First-principles data

We ran rev-vdW-DF2 on molybdite (molybdic anhydride) and found that its hole effective mass m_h* harmonically averaged over directions is 1.666 m_0. When KBiHf2O6 (Amm2, No. 38) ((001) biaxial strain, ε = +2.4%) is calculated with PBE, the hole effective mass m_h* harmonically averaged over directions is 1.868 m_0 and the avg. in-plane stress (+ = tension) is 6.491 GPa. We ran PBE on ZrWSi2 (P-6m2, No. 187) and found that its volumetric mass density is 7.860 g/cm3, its avg. NN distance r_NN is 2.471 Å, its unit-cell parameter a is 3.920 Å, its lattice parameter c is 5.258 Å and its average distance from the Si site to its 7 nearest neighbors is 2.578 Å. When unstrained InGaO3 (β-Ga2O3 type, C2/m) is measured, the band gap is 3.3 eV (approximate). When InGaO3 (Cm) (-3.6% uniaxial strain along [010], other dimensions held) is calculated with HSE03, the calculated bandgap is 2.7 eV. We ran r2SCAN on WCo3PtPd3 (P-4m2) (on the lattice of WCo3PtNi3) and found that its magnetic moment is 0.4 μB/atom. When Sc4AlN5 (R-3m) (+2.4% uniaxial strain along [0001]) is calculated with PET-MAD-S 1.6 (machine-learned potential), the strain energy per atom is 8.268 meV/atom and the tension-positive uniaxial stress is 10.34 GPa. In experiments on ZnSe (F-43m), the formation enthalpy is -163 kJ/mol. We ran SevenNet-l3i5 (machine-learned potential) on NaCl-type zinc monoselenide and found that its E_f is -0.4 eV per atom. When ordered AlSe0.5S0.5 (P-3m1, No. 164) is calculated with PBE+D3(BJ), the E_f is -0.8 eV per atom. When IrNi (R-3m) is calculated with MACE-MPA-0 (machine-learned potential), the atomic volume is 13 Å³/atom. When CuGaOSe (P3m1, No. 156) is calculated with PBEsol, the volumetric mass density is 5.877 g/cm3, the avg. NN distance r_NN is 2.127 Å, the unit-cell parameter a is 3.515 Å, the lattice parameter c is 6.026 Å and the average distance from the Se site to its 4 nearest neighbors is 2.337 Å. We ran PBE on LiAgNb2O6 (R3, No. 146) (+3.6% biaxial strain in (0001), no Poisson relaxation) and found that its calculated E_g (direct) is 2.584 eV. We ran PBE on Fe2Pt3Ni3 (P4mm, No. 99) ((001) biaxial strain, ε = +2%) and found that its density of electronic states g(E) within roughly 0.2 eV on either side of the Fermi level is 0.865 states/eV per atom, its spin polarisation in the vicinity of the Fermi level is -51.23 % and its maximum local spin moment is 3.086 μB.